1. excess Ag atom dissolved in OSG (SiCOH) with 1 methyl : 3 Si, averaged over the lowest-energy site in each cell: DD-PBE0 on r²SCAN geometries (remark: not checked against measurements; the glass is a bond-switching model) transition level ε(+2/+1) measured from the VBM 1.63 eV, transition level ε(+1/0) measured from the VBM 6.35 eV, transition level ε(0/-1) measured from the VBM 7.62 eV
2. diamond cubic silicon (space group No. 227), substitutional Au neighboring a Na interstitial defect, most favourable atomic arrangement for each defect charge: DD-r²SCAN (remark: the spin is unsure) transition level ε(+1/0) measured from the VBM 0.30 eV, pressure derivative of the (+1/0) level position above the valence-band maximum -5 meV/GPa, pressure coefficient of E_C − ε(+1/0) -12 meV/GPa